Calculated properties

crystal & space group & case & method & remark & result \\
\hline
monoclinic Ga$_{2}$O$_{3}$ & - & Ti incorporated on the Ga sublattice ($\mathrm{Ti_{Ga}}$), charge 0, spin 1/2, on the Ga site with 6 O at a mean 2.00 Å, about Cs symmetry, nucleus: Ga with 6 O at 1.93 to 2.07 Å, 3.07 Å from the atom with the most spin, mean of 2 alike & r2SCAN on HSE06 geometries & the sign means little, as η is near 1 & quadrupole coupling eQVzz/h of ⁶⁹Ga -6.56 MHz \\
SiO$_{2}$(101) (α-cristobalite, 4.9 single silanols/nm²) & - & band of the symmetric Hf-Cl stretch of Cl bonded to Hf (one mode per cell) at the reacting site after the step Zn-O-H* + HfCl4 → Zn-O-HfCl3* + HCl (earlier: ZnMe2 binds at O-H and loses Me as CH4, then H2O replaces the grafted group's Me with OH, releasing CH4), 1.6 nm² cell & r2SCAN+rVV10 & such values missed their lab check in r2SCAN+rVV10; the product may have lower forms; less sure, as it couples to atoms that were held & harmonic wavenumber 364 cm-1 \\
the second transition state in the aqueous cleavage of the Zr-O bond of Zr(OH)F2-OZr(OH)3 (a cluster model of ZrO2) by HF2⁻ & - & 3 further explicit waters, etchant at 1 mol/L, a path on which the metal first binds the new group; at this point: Zr-F forms, Zr-O breaks and H transfer & ωB97M-V/SMD//B3LYP-D4 & - & Zr-O Wiberg bond order (bond to the leaving group) 0.48; intrinsic atomic orbital charge on the central Zr 1.86 e; intrinsic atomic orbital charge on the leaving O -0.83 e; Zr-F Wiberg bond order (forming bond) 0.07 \\
amorphous Ta$_{2}$O$_{5}$ with a surface OH density of 4.7 nm⁻² & - & Ta atom (in C6H18N3Ta; bonded to 3 N, and to 2 O of the surface) of the adsorbed product of the step O-H* + O-Ta(NMe2)4* → (O)2Ta(NMe2)3* + HNMe2 (earlier: Ta(NMe2)5 binds at O-H and loses NMe2 as HNMe2), coverage 0.79 per nm² & HSE06 ΔSCF on r2SCAN+rVV10 geometries & its lab check passed, but had no case like this; one small patch, and a learned potential made the glass; the surface is metastable, as it has a lower form; the product may have lower forms; less sure for a transition metal in a compound & core-level Ta 4f7/2 binding-energy shift (relative to the substrate's own line) -0.90 eV \\
gas-phase electron-impact dissociative ionization TiF$_{4}$(AsH$_{3}$) + e⁻ → AsH$_{3}$⁺ + TiF$_{4}$ + 2e⁻ & - & - & CCSD(T)//ωB97X-D3(BJ) & not checked against measurements; some of this molecule's thresholds have a large triples correction & thermochemical threshold energy at 0 K 9.83 eV \\
a-HfO$_{2}$ on a-In$_{2}$O$_{3}$ & - & Hf atom (bonded to 6 O at 2.00 to 2.20 Å; 3.0 Å from the defect's centre; 0.5 Å into the amorphous HfO2 from the interface) at an O vacancy with added N (charge +5; 0.4 Å into the amorphous In2O3 from the interface) in a stack & HSE06 ΔSCF & atoms' shifts narrowly missed their lab check; one small model of the interface; includes a wider rearrangement of the stack; an unsure alignment; atoms move off their sites; the passivant doesn't stay bonded at the defect; a lower structure may be missing; the frozen core made Hf's shifts 21% too large in test molecules & core-level Hf 4f binding-energy shift (relative to the mean line inside the amorphous HfO2 without the defect) 0.12 eV \\
ScAl & Pm-3m & free-standing 0.45 nm diameter [110] nanowire, 4 atoms per repeat, as Al2Sc2 & RPBE on rescaled r2SCAN geometries & not checked against measurements & excess energy over the bulk crystal (0 K) 1.621 eV/atom; excess energy per nominal surface area (0 K) 1.50 J/m² \\
layered hexagonal ZnO alloyed with Na and Ga (4.17% and 4.17% of the cation sublattice, respectively), flat layers imposed & - & stress-free, one quasi-random Zn44Na2Ga2O48 cell & r2SCAN+rVV10 & not checked against measurements & energy relative to the wurtzite phase 94.7 meV per formula unit \\